Simulation summary

| formula | symmetry | case | functional | result |
|---|---|---|---|---|
| PbCoIrMn | F$\bar{4}$3m | lattice fixed to that of MnIrCoGe | PET-OMat-S (machine-learned potential) | polycrystalline longitudinal elastic wave velocity v$_l$ 5.177 km/s; S-wave velocity of the polycrystalline material 1.933 km/s; Θ$_D$ (elastic) 276.0 K |
| SrCuInS3 | Cmcm | -1.5% uniaxial strain along [001] | r2SCAN | a-axis lattice constant 3.895 angstrom; length of lattice vector b 12.81 angstrom; lattice parameter c 9.963 angstrom; density 4.841 g cm⁻³; average nearest-neighbor distance ⟨d$_{NN}$⟩ 2.497 angstrom; min. Cu–1NN distance 2.324 angstrom |
| MnK$_3$Cl$_5$ | I4/mcm | alternating spin-up and spin-down (101) planes | PBEsol | maximum local spin moment 4.193 Bohr magnetons; E − E$_{FM}$ (FM-initialized reference) -3.39 meV per Mn atom |
| C$_{12}$H$_6$N$_2$O$_2$S | P2$_1$/c | under 2 GPa pressure | HSE06+D3 | computed E$_g$ (direct) 3.175 eV; hole conductivity effective mass (directional harmonic mean) 2.083 m0 |